We ran the mean of r2SCAN and BEEF-vdW on O2 on Pd(111), with oxygen at 3/8 ML, beside the pair and found that its O2 dissociation barrier is 1.2 eV, its O2 dissociative adsorption energy is 0.10 eV and its work function before O2 arrives is 6.20 eV.
When O2/V(110) with 3/8 ML coadsorbed oxygen (distant from the pair) is calculated with BEEF-vdW (VASP, free layers: 2, layers: 4), the O2 dissociation barrier is 0.00 eV, the O2 dissociative adsorption energy is -8.49 eV and the work function before O2 arrives is 5.12 eV.